Task: estimate the rev-vdW-DF2 result for monoclinic O2 Pb1 Sn1 [Cm].
Answer: mean distance from the Pb site to its 2 nearest neighbours 2.312 Å